## Yb2PtGe6 (space group Amm2)
r²SCAN results
average QTAIM atomic volume of Yb: 16.0 Å3
average QTAIM atomic volume of Pt: 23.0 Å3
average QTAIM atomic volume of Ge: 21.1 Å3

## Hf3TaMn3Fe5 (space group P3m1)
r²SCAN results
density of states at the Fermi level with spin-orbit coupling: 0.51 per eV per atom
cohesion energy calculated with SO coupling: 5.01 eV/atom

## Y2NiAs2 (space group P63/mmc)
r²SCAN results
imaginary dielectric function ε2 (interband only) at 3 eV: 9.9
imaginary dielectric function ε2 (interband only) at 5 eV: 9.8

## C8H4Cl12CuN6 (space group P-1)
r²SCAN+rVV10 results
valence-band separation Ev1 − Ev2 within the VBM spin channel: 0.85 eV
energy separation between the spin-up and spin-down valence-band maxima: 0.67 eV